Task: estimate the PBEsol+SOC result for tetragonal IrFe<sub>3</sub>Ti<sub>4</sub> [#123].
Answer: magnetic moment 0.08 μB per atom

Q: What does SCAN give for cubic Ca<sub>2</sub>SiGeO<sub>6</sub> [#225] (periodic 1/1 multilayer) (remark: doubtful)?
A: The hole mass (harmonic mean over directions) is 0.907 m_e.

Task: estimate the WC result for monoclinic AuAgGeO<sub>2</sub> [#15].
Answer: electron effective mass 0.30 electron masses

Task: estimate the TASK result for a 2D sheet of Sb<sub>2</sub>S<sub>2</sub>Te.
Answer: electron affinity 4.38 eV

Q: What does PET-MAD-S 1.6 (machine-learned potential) give for tetragonal Cd<sub>4</sub>AuRh [#123]?
A: The volume is 22.3 Å³ per atom.

Task: estimate the TPSS result for hcp In [P63/mmc].
Answer: density of states within about 0.4 eV of the Fermi level 0.473 states/eV per atom

Q: What does optB86b-vdW give for trigonal Sn<sub>2</sub>Sr<sub>6</sub>O [#164] (remark: doubtful: the average over energy may be far from the value at the Fermi level itself, and can even change the other way)?
A: The density of states within about 0.4 eV of the Fermi level is 0.314 states/eV per atom.

Task: estimate the PBEsol+DMFT result for cubic TlTi<sub>3</sub>N [#221].
Answer: largest lasting moment of a d shell in the paramagnet 0.295 μB, largest instantaneous moment of a d shell 1.626 μB and mass enhancement of the quasiparticles 1.413

Task: estimate the rVV10 result for CoNi3Se2S2 [P-42m] (2 + 2 superlattice).
Answer: magnetic moment 0.18 μB per atom

Q: What does DFT-HSE06 give for Pd3Al [Pm-3m]?
A: The calculated band gap is 0.00 eV.

Task: estimate the evGW@r2SCAN result for cubic IrNbSi [#216].
Answer: calculated band gap 0.84 eV

Q: What does MACE-MPA-0 (machine-learned potential) give for tetragonal Sr<sub>4</sub>SbBiO [#107]?
A: The shear modulus (Hill average) is 24.57 GPa, the Young's modulus (Hill average) is 61.06 GPa, the elastic constant C11 is 78.18 GPa, the elastic constant C12 is 19.47 GPa, the elastic constant C13 is 23.88 GPa and the elastic constant C33 is 65.54 GPa.

Q: What does DFT-PBEsol give for tetragonal Al<sub>2</sub>InGd [#123]?
A: The formation energy is -0.43 eV per atom.

Task: estimate the DFT-r2SCAN result for orthorhombic CuBa<sub>2</sub>O<sub>3</sub> [#71].
Answer: formation energy -2.18 eV per atom

Q: What does PET-OMat-S (machine-learned potential) give for orthorhombic GaAlNi<sub>2</sub>Pd<sub>2</sub>Pt<sub>2</sub> [#47] (periodic 1/1 multilayer)?
A: The shear modulus (Hill average) is 67.34 GPa, the Young's modulus (Hill average) is 179.9 GPa, the Poisson's ratio (Hill average) is 0.336, the longitudinal speed of sound in a polycrystal is 4.718 km/s, the transverse speed of sound in a polycrystal is 2.345 km/s and the elastic Debye temperature is 326.2 K.

Q: What does DFT (LDA) give for orthorhombic Pt<sub>3</sub>Al<sub>3</sub>Nb<sub>2</sub> [#47] (periodic 1/1 multilayer)?
A: The density of states within about 0.4 eV of the Fermi level is 0.723 states/eV per atom.